Formula; Case; Theory; Remark; Result
hydroxylated β-Ga₂O₃(010) surface with 5.8 terminal and 5.8 bridging OH groups per nm²; "O atom (in CHO2; bonded to C, and to Ga of the surface; one of 2 alike) of the adsorbed product of the step OH* + HCOOH → O2CH* + H2O, adsorbed at a surface density of 0.73 × 10¹⁴ per cm²"; r2SCAN+rVV10; the product may have lower forms; "bond length O-C 1.25 Å; bond length O-Ga (to the surface) 2.12 Å; height above the adsorbate-free surface's top heavy atom 0.1 Å"
clean Al(111) surface; "O atom (bonded to C, and to Al of the surface; one of 2 alike) of intact adsorbed CO2, adsorbed at a surface density of 0.91 × 10¹⁴ per cm²"; r2SCAN+rVV10; at best metastable, as a reacted form is lower; "bond length O-C 1.30 Å; bond length O-Al (to the surface) 1.85 Å; height above the adsorbate-free surface's top heavy atom 1.9 Å"
clean Ru(0001) surface; O atom (bonded to C and Si) of intact adsorbed (3-aminopropyl)triethoxysilane, adsorbed at a surface density of 0.63 × 10¹⁴ per cm²; r2SCAN+rVV10; -; "bond length O-C 1.43 Å; bond length O-Si 1.63 Å; height above the adsorbate-free surface's top heavy atom 4.6 Å"
hydroxylated α-Al2O3(0001), with 15.3 bridging OH per nm²; "O atom (bonded to C and Ta; accepting 2 H bonds from O; one of 5 alike) of intact adsorbed Ta(OEt)5, coverage 0.73 per nm²"; r2SCAN+rVV10; -; "bond length O-C 1.41 Å; bond length O-Ta 1.96 Å; shortest hydrogen-bond length from H to its acceptor (accepted from O) 1.94 Å; height above the adsorbate-free surface's top heavy atom 2.5 Å"
hydroxylated m-HfO₂(1̄11) with 2.3 terminal OH, 2.3 bridging OH and 2.3 H₂O per nm²; O atom (bonded to C, and to Hf of the surface) of intact adsorbed HCOOH, adsorbed at a surface density of 0.76 × 10¹⁴ per cm²; r2SCAN+rVV10; at best metastable, as a reacted form is lower; "bond length O-C 1.25 Å; bond length O-Hf (to the surface) 2.22 Å; height above the adsorbate-free surface's top heavy atom 0.3 Å"
hydroxylated monoclinic ZrO2(001), with 7.5 bridging OH per nm²; "O atom (in C2H3O2; bonded to C; accepting 2 H bonds from O) of reacted acetic acid (split into C2H3O2 (on Zr) and H (on O)), coverage 0.93 per nm²"; r2SCAN+rVV10; other products may be lower; "bond length O-C 1.25 Å; shortest hydrogen-bond length from H to its acceptor (accepted from O) 1.59 Å; height above the adsorbate-free surface's top heavy atom 2.0 Å"
bare wurtzite ZnO(10-10); "O atom (in C5HF6O2; bonded to C, and to Zn of the surface; one of 2 alike) of reacted hexafluoroacetylacetone (enol) (split into C5HF6O2 (on Zn) and H (on O)), coverage 0.75 per nm²"; r2SCAN+rVV10; other products may be lower; "bond length O-C 1.26 Å; bond length O-Zn (to the surface) 1.98 Å; height above the adsorbate-free surface's top heavy atom 1.7 Å"